According to r2SCAN, wurtzite BP (-3% (0001) biaxial strain) has a strain energy per atom of 34.38 meV/atom and an average in-plane stress (tensile positive) of -16.54 GPa.
At the rVV10 level, gamma-GaSe (uniaxial strain ε = -0.8% along [11-20]) shows a strain energy per atom of 0.401 meV/atom and a longitudinal stress in uniaxial tension (+) or compression (−) of -0.630 GPa.
At the PBEsol level, CaMg2P2 (P-3m1, trigonal) (uniaxial strain ε = -2.4% along [0001]) shows a strain energy per atom of 3.420 meV/atom and a longitudinal stress in uniaxial tension (+) or compression (−) of -2.106 GPa.
At the PBEsol level, AlB2N3 (P3m1, trigonal) (+2% equibiaxial strain in (11-20), other strain components zero) shows a strain energy per atom of 13.24 meV/atom and an average in-plane stress (tensile positive) of 13.87 GPa.
At the r2SCAN level, GaAl2P2As (I-4m2, tetragonal) (+4.5% equibiaxial strain in (001), other strain components zero) shows a strain energy per atom of 46.52 meV/atom and an average in-plane stress (tensile positive) of 7.181 GPa.
According to N12, NaAgAl2S4 (I-4, tetragonal) (+1% (001) biaxial strain) has a strain energy per atom of 0.541 meV/atom and an average in-plane stress (tensile positive) of 0.459 GPa.
According to PBEsol, CdCN2 (R-3m, rhombohedral) (+1% equibiaxial strain in (0001), other strain components zero) has a strain energy per atom of 1.431 meV/atom and an average in-plane stress (tensile positive) of 1.722 GPa.
According to r2SCAN, beta-cristobalite-type GeO2 (I-42d, tetragonal) (+3% (001) biaxial strain) has a strain energy per atom of 2.401 meV/atom and an average in-plane stress (tensile positive) of 1.065 GPa.